Simulation summary

Ag$_{4}$CuAl$_{3}$ (P2/m, monoclinic), (110) facet, film 9.8 angstroms in thickness by N12 -> DOS within ~0.2 eV of E$_{F}$ 0.290 states/eV per atom